With DFT-r2SCAN, we obtain for phosphorus on the Al sublattice at the Σ3 (112)[11̄0] symmetric tilt grain boundary in NiAl with the CsCl structure (1.24 solute atoms per nm²) a nearest-neighbor P-Ni distance (shortest) of 2.26 Å, a nearest-neighbor P-Al distance (shortest) of 2.58 Å and a normal expansion relative to the clean grain boundary of -0.03 Å.